- ErTmO₂Se in P2₁/m, monoclinic: r²SCAN electron density-of-states effective mass 1.3 m_e, conduction-band effective DOS at 300 K 3.7e+19 per cm³, E_CB2 − E_CB1 0.00 eV, m_h* 0.81 m_e, hole DOS effective mass 2.6 m_e, effective valence band density of states (300 K) 1.1e+20 per cm³